First-principles data

formula & case & theory & remark & core-level Hf 4f binding-energy shift (relative to the mean line inside the amorphous HfO2 without the defect) [eV] \\
\hline
a-HfO2/a-SiO2 stack & Hf atom (bonded to 6 O at 1.98 to 2.13 Å; 3.5 Å from the defect's centre; 3.4 Å into the amorphous HfO2 from the interface) at interstitial H (charge +1; 5.8 Å into the amorphous HfO2 from the interface) in a stack & HSE06 ΔSCF & atoms' shifts narrowly missed their lab check; one small model of the interface; the frozen core made Hf's shifts 21% too large in test molecules & 0.00 \\